First-principles data

AMSET (on r²SCAN's bands) gives ScGaN2 (Pmc21) (wavelength: 266, thickness: 1000, diameter: 30, bias: 2, gap: HSE06, bands: semilocal) a μ$_n$ (photodiode) of 299.8 cm² V⁻¹ s⁻¹ and a hole mobility in the photodiode of 9.5 cm² V⁻¹ s⁻¹.